Calculated properties

crystal; symmetry; case; theory; remark; result
bare W(110); -; "surface W atom (bonded to 10 W, and to O of the adsorbate; 0.1 Å above the adsorbate-free surface's top heavy atom) beside intact adsorbed H2O2, coverage 0.88 per nm²"; r2SCAN+rVV10; at best metastable, as a reacted form is lower; "lower end of the W–W bond-length range 2.75 Å; d_max(W–W) 3.18 Å; W–O(ads) bond length 2.19 Å"
amorphous In-Ga-Zn oxide (In:Ga:Zn = 1:3:2); -; "Ga atom (bonded to 4 O; 3.13 Å from the defect) at interstitial H (charge +1; as a hydroxyl; nearest metals Ga at 2.3 Å, Ga at 2.4 Å, Zn at 2.5 Å, Zn at 2.9 Å and Ga at 3.1 Å)"; HSE06 on r2SCAN geometries; "such values missed their lab check; a learned potential made the glass; includes a lasting rearrangement of the glass"; ⁷¹Ga C_Q -19.5 MHz
clean Ru(0001) surface; -; band of the Ti-Cl stretch of Cl bonded to Ti (one mode per cell) at the reacting site before the step TiCl3* → TiCl2* + Cl* (earlier: TiCl4 dissociates at its bond to Cl), supercell cross-section 1.0 nm²; GGA-PBEsol; such values missed their lab check in r2SCAN+rVV10; harmonic normal-mode frequency 444 cm⁻¹
ZrSiO4; I41/amd; La on Zr's site next to a vacancy of O, charge -2, spin 1/2, about Cs symmetry, nucleus: O with 1 Si at 1.69 Å and 2 Zr at 2.11 to 2.32 Å, 2.32 Å from the atom with the most spin; DD-PBE0 on HSE06 geometries; -; "¹⁷O A_iso 10.4 MHz; ¹⁷O dipolar hyperfine coupling T (A∥ = a_iso + 2T) 1.08 MHz; ¹⁷O quadrupolar coupling constant CQ -2.50 MHz; local spin population from Voronoi analysis 0.005 electrons"
a-HfO2/a-InGaZn4O7 stack; -; "Zn atom (bonded to 4 O at 1.86 to 2.18 Å; 2.7 Å from the defect's centre; 2.6 Å into the amorphous InGaZn4O7 from the interface) at an O vacancy (charge +2; 2.7 Å into the amorphous InGaZn4O7 from the interface) in a stack"; r2SCAN ΔSCF on HSE06 geometries; "atoms' shifts narrowly missed their lab check; one small model of the interface; includes a wider rearrangement of the stack"; Zn 2p BE shift (reference: mean peak position inside the amorphous InGaZn4O7, defect absent) 0.39 eV
amorphous In-Ga oxide (In:Ga = 1:5); -; Ga atom (bonded to 5 O at 1.88 to 1.98 Å) (the higher in coupling of 2 such), defect-free, quenched sample 7; HSE06 on r2SCAN geometries; "such values missed their lab check; a learned potential made the glass"; ⁷¹Ga C_Q 19.5 MHz
monoclinic HfO2; P21/c, #14; Ba_Hf-Ta_Hf complex, charge -2, spin 1/2, about C1 symmetry, nucleus: Ta with 7 O at 1.94 to 2.35 Å, part of the defect and with the most spin; r2SCAN on HSE06 geometries; "transition-metal guests' couplings missed their lab check; the orbital term is left out, and may be large; the isotropic part lacks core polarization; in a test radical the isotropic part was over 25% off the all-electron value"; ¹⁸¹Ta anisotropic hyperfine parameter b (A∥ = a + 2b) -58.2 MHz
ordered Hf0.5Zr0.5O2; P21, #4; point defect C_Hf, chemically ordered alloy; DD-RSH-CAM; "a further charge may be stable; the carriers may be the host's own; a charge may not be stable"; highest stable defect charge state 3 e
interstitial C at the Σ5 (310)[001] symmetric tilt grain boundary in θ-CuAl2; -; 1.1 solute atoms per nm²; RPBE; "not checked against measurements; may include another fault beside the boundary"; segregation energy relative to the equivalent site in bulk CuAl2 (negative if bound), most stable site -0.24 eV
Ge; -; As_Ge-B_Ge complex, at the experimental lattice parameters, charge state 0, C_3v symmetry; r²SCAN; -; "mean B–Ge distance over 3 neighbors of the defect B atom in a 64-site cell with one k-point 2.159 Å; net integrated spin magnetization 0 μ_B"
single N atom on bare low-quartz SiO2(0001) whose surface is closed by siloxane bridges; -; -; GGA-PBEsol; "not checked against measurements; the adatom is metastable, as it's lower once it enters or rearranges the surface"; adatom adsorption energy, E_ads = E(slab+atom) − E(slab) − E(atom) -0.010 eV
rutile TiO2; -; point defect Mn_Ti, μ_tot(q = -1) = 4 μB, μ_tot(q = -2) = 5 μB; HSE; depends on the cell's size; "configuration-coordinate difference ΔQ between the q = -1 and q = -2 equilibrium geometries 2.79 amu^½ Å; largest single-atom relaxation between charge states -1 and -2 0.18 Å"
Ti2N; P42/mnm, #136; Ir dissolved, Δμi ≤ 0 and vacancy E_f ≥ 0 as the only bounds on the rich limits, no limits from other compounds; PBEsol on r2SCAN geometries; "not checked against measurements; a lower, disordered structure isn't counted; this route is in doubt"; "equilibrium Ea for interstitial diffusion from the ground-state site, Ti-rich 2.26 eV; equilibrium Ea for interstitial diffusion from the ground-state site, N-rich 4.47 eV"
TiB2; P6/mmm, #191; V_Ti–F complex, F neighboring 1 B, incl. Ti vacancy formation, μ_F from HF with H2 as product, μ_Ti from pure Ti; r²SCAN; not checked against measurements; "heat of solution without zero-point correction 8.68 eV; dissolution energy including zero-point vibrational energy 8.63 eV"
a-Ga2O3; -; non-defective cell, melt-quench realization 7; r2SCAN ΔSCF; "such values missed their lab check; a learned potential made the glass"; average O 1s − Ga 2p core-level binding energy difference minus that of crystalline β-Ga2O3 -0.09 eV
In-Ga-Zn oxide (amorphous, 3:2:1 metal atomic ratio); -; O atom (bonded to 1 In and 2 Ga at 1.83 to 2.11 Å), non-defective cell, melt-quench realization 8; HSE06 on r2SCAN geometries; "such values missed their lab check; a learned potential made the glass"; ¹⁷O quadrupole coupling constant (C_Q) 5.59 MHz